Calculated properties

We ran rMS-RPBEl on ordered Mg0.6Zn0.2Cd0.2 (space group Imm2, No. 44) and found that its V/N is 21.4 Å³ per atom.
We ran PBEsol+D3 on Ag3TeF (space group R3, No. 146) (remark: doubtful: it relaxed to a cell whose proportions differ from the given one's by over 8%) and found that its V/N is 18.8 Å³ per atom.
When ZrPtS3Se (space group Cm, No. 8) is calculated with rVV10, the V/N is 22.1 Å³ per atom.
We ran DFT (PBEsol) on Ti2Rh (space group I4/mmm, No. 139) ((100) in-plane biaxial strain of +0.5%) and found that its V/N is 14.9 Å³ per atom.